Simulation summary

HSE06 run on NaAgCdS₂ in P3m1, no. 156 finished: formation energy from the elements = -0.69 eV per atom
rVV10 run on 2H-SnS₂ in P3̄m1, no. 164 finished: atomic volume = 23.6 Å³/atom
LDA run on Ca₂Mn₂SbAsH₂ in P4mm, no. 99, 1 + 1 superlattice (remark: not the ground state) finished: magnetic moment = 0.45 μ_B/atom
PBEsol run on La2CuAuIn2Ga4 in Pmm2, 2 + 2 superlattice finished: formation energy from the elements = -0.57 eV per atom